Simulation summary

r²SCAN+U gives TiPuLi2F8 (I-4, #82) a site moments (Pu) of 4.45 μB and a site moments (Ti) of 0.78 μB.
r²SCAN+U predicts that NpAlF6 (Fm-3m, #225) has a site moments (Np) of 3.46 μB.
DFT-r2SCAN predicts that Sn2Rh2SrBa (P4mm, #99) has a site moments (Rh) of 0.16 μB.
DFT-r2SCAN predicts that Ni5Rh2Pd2 (P-1) has a site moments (Rh) of 0.89 μB and a site moments (Pd) of 0.34 μB.
r²SCAN+U gives PuBaCl4 (C2/c, #15) a site moments (Pu) of 5.42 μB.
DFT-r2SCAN predicts that Mn2C (Pbcn, #60) has a site moments (Mn) of 2.56 μB and a site moments (C) of -0.27 μB.
r²SCAN+U predicts that ULi7O6 (R3, #146) has a site moments (U) of 0.89 μB.
r²SCAN+rVV10 gives U3Tl2RbS8 (R3m, #160) a site moments (U) of 1.68 μB.
DFT-r2SCAN gives NiCo3Y2 (R-3m, #166) a site moments (Y) of -0.24 μB, a site moments (Co) of 1.57 μB and a site moments (Ni) of -0.17 μB.
DFT-r2SCAN gives V14CrIr (Cmmm) a site moments (Cr) of -1.06 μB and a site moments (Ir) of -0.09 μB.
r²SCAN+U+rVV10 gives C12H44Cl2MnN8O10 (P-1, #2) a site moments (Mn) of 4.28 μB.
DFT-r2SCAN gives Al3CoHf3Ge2 (P-62m, #189) a site moments (Hf) of 0.06 μB and a site moments (Co) of 0.93 μB.
DFT-r2SCAN gives AuBe5-type Ni5Hf a site moments (Hf) of -0.09 μB.
DFT-r2SCAN gives IrCr4V5 (P4/mmm, #123) a site moments (Ir) of 0.11 μB.
r²SCAN+U+rVV10 gives TiNa5Cl8 (Cmmm, #65) a site moments (Ti) of 0.84 μB.
DFT-r2SCAN gives AlFe4Ta (F-43m, #216) a site moments (Ta) of -0.71 μB, a site moments (Fe) of 2.29 μB and a site moments (Al) of -0.10 μB.
r²SCAN+U predicts that FeTlSbF6 (P1, #1) has a site moments (Fe) of 3.37 μB.
DFT-r2SCAN gives AlMnCu2Se4 (I-4, #82) a site moments (Mn) of 4.12 μB and a site moments (Se) of -0.05 μB.
DFT-r2SCAN predicts that Nb2Pd9In (P4/mmm) has a site moments (Nb) of 0.15 μB.
DFT-r2SCAN gives Sc6CrSb2 (P-62m) a site moments (Cr) of -3.09 μB.
DFT-r2SCAN gives ZrNb2Ru3 (P4/mmm) a site moments (Zr) of -0.04 μB.
r²SCAN+U predicts that Ti4La3O12 (Amm2, #38) has a site moments (Ti) of 0.18 μB.
r²SCAN+U gives PuLa2O6 (Immm, #71) a site moments (Pu) of 2.32 μB.
DFT-r2SCAN predicts that Cu6AmO8Cl (Fm-3m) has a site moments (Am) of 4.66 μB.
r²SCAN+rVV10 gives PtMn3Te8 (R-3m, #166) a site moments (Mn) of 3.63 μB.
r²SCAN+rVV10 predicts that TiUBa2Te7 (Pnma, #62) has a site moments (U) of 2.31 μB and a site moments (Ti) of 0.27 μB.
DFT-r2SCAN predicts that EuY2TaO7 (Cmcm) has a site moments (Eu) of 6.02 μB.
r²SCAN+U predicts that Rb6PuI8 (R-3) has a site moments (Pu) of 5.71 μB.
DFT-r2SCAN gives GaVCo2 (P4/mmm, #123) a site moments (Co) of 1.12 μB and a site moments (V) of 0.15 μB.
DFT-r2SCAN predicts that Fe2LuSi2 (I4/mmm, #139) has a site moments (Fe) of 2.55 μB and a site moments (Si) of -0.05 μB.
DFT-r2SCAN gives AgNi4Ca (F-43m, #216) a site moments (Ca) of -0.04 μB and a site moments (Ni) of 0.53 μB.
r²SCAN+rVV10 gives PuBiK2Se4 (P2/m, #10) a site moments (Pu) of 4.84 μB.